* monoclinic TiPtSe₂Te₂ in Cm, nanosheet, 3L: r²SCAN+D3(BJ) mean distance to the closest neighbouring atom 2.543 angstrom, vertical height h between the lowest and highest atoms 15.77 angstrom, average layer spacing d_avg 6.221 angstrom
* tetragonal RbTlO (100) surface in P4/nmm, 10.2 Å thick film: PBEsol mean distance to the closest neighbouring atom 2.283 angstrom, extent of the slab's atomic coordinates along the surface normal 7.593 angstrom, shortest interatomic distance 2.055 angstrom
* monoclinic TiGeSi (001) surface in C2/c, 4.4 Å thick film: PBE mean distance to the closest neighbouring atom 2.520 angstrom, extent of the slab's atomic coordinates along the surface normal 2.435 angstrom, shortest interatomic distance 2.414 angstrom
* monoclinic Pt₃Au (001) surface in C2/c, 6.9 Å thick film: PBEsol mean distance to the closest neighbouring atom 2.743 angstrom, extent of the slab's atomic coordinates along the surface normal 4.924 angstrom, shortest interatomic distance 2.710 angstrom
* Ca4Bi2O in I4/mmm, (100) surface, 4.7 Å film: r²SCAN mean distance to the closest neighbouring atom 2.664 angstrom, extent of the slab's atomic coordinates along the surface normal 3.387 angstrom, shortest interatomic distance 2.372 angstrom
* NiAl, thin film exposing the (110) face, about 8 Å thick, with platinum in place of the outermost aluminum: PBEsol mean distance to the closest neighbouring atom 2.456 angstrom, vertical height h between the lowest and highest atoms 6.442 angstrom, first-neighbor distance from a substitutional site to the film's host atoms 2.493 angstrom
* CuPt-ordered InAs₀.₅Sb₀.₅ (112̄0) surface in R3m, 6.7 Å thick film: PBEsol mean distance to the closest neighbouring atom 2.680 angstrom, extent of the slab's atomic coordinates along the surface normal 5.187 angstrom, shortest interatomic distance 2.613 angstrom
* cubic BaPtAs (001) surface, 6.8 Å thick film: PBE mean distance to the closest neighbouring atom 2.694 angstrom, extent of the slab's atomic coordinates along the surface normal 5.987 angstrom, shortest interatomic distance 2.417 angstrom
* TaC, thin film exposing the (001) face, about 13 Å thick, with niobium in place of the outermost tantalum: PBE mean distance to the closest neighbouring atom 2.187 angstrom, vertical height h between the lowest and highest atoms 11.28 angstrom, first-neighbor distance from a substitutional site to the film's host atoms 2.089 angstrom
* AuCu2Sn3 in C2/m, (110) surface, 8.2 Å film: PBEsol mean distance to the closest neighbouring atom 2.600 angstrom, extent of the slab's atomic coordinates along the surface normal 7.341 angstrom, shortest interatomic distance 2.479 angstrom
* InGa4As5 in I-4, (100) surface, 18.2 Å film: PBEsol mean distance to the closest neighbouring atom 2.498 angstrom, extent of the slab's atomic coordinates along the surface normal 17.26 angstrom, shortest interatomic distance 2.435 angstrom
* InCu3O2 in R-3m, (0001) surface, 6.5 Å film: PBE mean distance to the closest neighbouring atom 1.939 angstrom, extent of the slab's atomic coordinates along the surface normal 4.050 angstrom, shortest interatomic distance 1.842 angstrom